- CoAs [Pnma]: r2SCAN+rVV10 density of states within about 0.4 eV of the Fermi level 0.433 states/eV per atom, spin polarisation near the Fermi level 23.85 %, largest spin moment on one atom 0.367 μB
- ZrTi2PtSi4 [Pm]: revTPSS density of states within about 0.4 eV of the Fermi level 0.569 states/eV per atom